At the r2SCAN meta-GGA level, a Ga atom (bonded to 4 O; 3.01 Å from the defect) at interstitial H (charge -1; as H on metal; nearest metals Zn at 1.7 Å, Ga at 1.7 Å, Ga at 2.8 Å, Ga at 3.0 Å and Ga at 3.4 Å) in amorphous Ga-Zn oxide (Ga:Zn = 2:1) (remark: such values missed their lab check; a learned potential made the glass; usually not the lowest form at this charge; the sign means little, as η is near 1) shows a ⁷¹Ga quadrupolar coupling constant C_Q of 8.4 MHz and an EFG asymmetry parameter η of 0.92. According to HSE06 on r2SCAN geometries, a Ga atom (neighbours O at 1.87, 1.94, 1.95 and 1.97 Å; H at 1.74 Å; nearest metal Ga at 2.94 Å; 1.74 Å from the defect) at an O vacancy holding one H (charge +1; as H on metal; the missing O was bonded to 3 Ga; nearest metals Ga at 1.8 Å, Ga at 1.8 Å, Ga at 2.0 Å, Zn at 2.9 Å and Ga at 3.0 Å) in amorphous gallium-zinc oxide (5:1 Ga:Zn) (remark: such values missed their lab check; a learned potential made the glass) has a ⁷¹Ga quadrupolar coupling constant C_Q of 22.1 MHz and an EFG asymmetry parameter η of 0.41. At the r2SCAN meta-GGA level, a Ga atom (neighbours O at 1.82, 1.83 and 1.94 Å; H at 1.55 Å; nearest metal Ga at 2.84 Å; 1.55 Å from the defect) at an O vacancy holding two H (charge 0; as two H on metals; the missing O was bonded to 3 Ga; nearest metals Ga at 1.7 Å, Ga at 2.1 Å, Ga at 2.9 Å, Ga at 3.2 Å and Ga at 3.5 Å) in amorphous-phase Ga2O3 (remark: such values missed their lab check; a learned potential made the glass; the sign means little, as η is near 1) shows a ⁷¹Ga quadrupolar coupling constant C_Q of 24.6 MHz and an EFG asymmetry parameter η of 0.98. At the HSE06 on r2SCAN geometries level, a Ga atom (bonded to 5 O; 2.99 Å from the defect) at an O vacancy (charge +2; the missing O was bonded to 1 In and 2 Ga; nearest metals Ga at 1.7 Å, Ga at 2.0 Å, In at 2.5 Å, Ga at 3.0 Å and Ga at 3.0 Å) in amorphous indium-gallium oxide (1:2 In:Ga) (remark: such values missed their lab check; a learned potential made the glass) shows a ⁷¹Ga quadrupolar coupling constant C_Q of 9.0 MHz.